wurtzite AlN (space group P63mc), C on N's site, charge +1, spin 1, about C1 symmetry, nucleus: Al with 3 N at 1.84 to 1.87 Å and 1 C at 2.04 Å, 2.04 Å from the atom with the most spin
functional: HSE06 hybrid DFT
e²qQ/h of ²⁷Al: 10.3 MHz
ηQ: 0.43
site spin magnetisation (Voronoi-cell integration): 0.052 electrons
s-orbital spin population in the atom's PAW sphere: -0.001 electrons
p-orbital spin population in the atom's PAW sphere: 0.021 electrons
d-orbital spin population in the atom's PAW sphere: 0.016 electrons

α-Al2O3 (space group R-3c), vacancy of O, charge -1, spin 1/2, about C1 symmetry, nucleus: Al with 5 O at 1.83 to 2.05 Å, 3.61 Å from the atom with the most spin
functional: HSE06 hybrid DFT
remark: this charge is never the stable one
e²qQ/h of ²⁷Al: -9.19 MHz
ηQ: 0.45
site spin magnetisation (Voronoi-cell integration): 0.210 electrons
s-orbital spin population in the atom's PAW sphere: 0.055 electrons
p-orbital spin population in the atom's PAW sphere: 0.051 electrons
d-orbital spin population in the atom's PAW sphere: 0.015 electrons